formula	symmetry	system	functional	remark	net spin moment [μ_B/atom]	experiment
Ba2CoVO6	P-3m1	-	r2SCAN meta-GGA	-	0.00	-
Mn3Co3AsP2	P-62m	-	DFT (PBE)	-	1.02	-
CdFeTa2O7	Ima2	-	PBE+U	-	0.00	-
LiAg3Ir2O6	C2/m	-3% uniaxial strain along [010], other dimensions held	r2SCAN meta-GGA	-	0.17	-
Fe3Al	Fm-3m	-	r2SCAN+rVV10	-	1.75	saturation moment per atom 1.3 μB
YNi5	P6/mmm	-	WC	-	0.23	-
spinel MgV2O4	-	-	DFT (PBEsol)	not the ground state	0.54	-
Tl5MnF9	Pmc2_1	-	PBE+U	-	0.20	-
Cr4OSe3Cl4	Pmm2	-	HSEsol	-	1.01	-
LiCrMn3O8	P-1	-	r2SCAN meta-GGA	-	0.00	-
CoNi2Cu3	Pmmm	-	DFT (PBE)	-	0.45	-
IrCo5	Cmmm	-3% strain along [100], no Poisson relaxation	DFT (PBEsol)	-	1.23	-